crystal & system & theory & remark & C_Q(¹⁷O) [MHz] \\
\hline
a-InGaZnO4 (low density, 5.24 g/cc) & O atom (bonded to 3 In; to 4 In without the defect; 3.01 Å from the defect) at an O vacancy holding one H (charge -1; as H on metal; the missing O was bonded to 2 In and 1 Ga; nearest metals Ga at 1.8 Å, In at 2.2 Å, In at 2.5 Å, Ga at 3.2 Å and In at 3.5 Å) & HSE06 on r2SCAN geometries & such values missed their lab check; a learned potential made the glass; metals trap two of the electrons, and in HSE06 such forms are almost never as stable as charge +1; includes a lasting rearrangement of the glass & 5.70 \\